Within transition-state theory on HSE06-D3(BJ)//r2SCAN+rVV10, the reaction C7H18NO3Si* + H* → C7H19NO3Si at a full inhibitor layer of (3-aminopropyl)triethoxysilane (bound by APTES + H* → SiC7H18NO2* + C2H6O; 1.7 per nm²) on amorphous HfO2 with 6.7×10¹⁴ OH/cm² (lateral cell area: 1.19 nm²) (remark: r2SCAN+rVV10 missed its lab check on layers' densities and losses; one patch of a glass that a learned potential made; the loss may only thin the layer; the reference surface relaxed to a lower form) is found to have a log10 of the net rate per site in s⁻¹ at 150 °C, ignoring competing reactions of -25.3, a log10 of the net rate per site in s⁻¹ at 250 °C, ignoring competing reactions of -16.1, a log10 of the net rate per site in s⁻¹ at 350 °C, ignoring competing reactions of -9.9 and a log10 of the net rate per site in s⁻¹ at 450 °C, ignoring competing reactions of -5.4.